Computed values

Within r2SCAN+rVV10, AmICl (space group No. 62) is found to have a magnetic moment of 2.33 μB/atom.